First-principles data

formula; symmetry; functional; μ_0M_s [T]
C32H24N2O14Rh2; P-1; r2SCAN+rVV10; 0.088